DFT results

Formula & Case & Functional & Remark & Passivation reaction energy (negative if exothermic) exchanging atoms with double hcp La, hcp Hf and hcp Zr (Fermi level at mid-gap of orthorhombic Hf0.5Zr0.5O2) [eV] \\
\hline
O vacancy with 2 La in place of Hf and Zr beside it near the interface of orthorhombic Hf0.5Zr0.5O2(100) on amorphous Al2O3 & a-Al$_2$O$_3$ side of interface 1, d = 0.0 Å & HSE06 & one site in one model; a lower structure may be missing; a hybrid's energy for a metal is a doubtful reference; not checked against measurements & 2.45 \\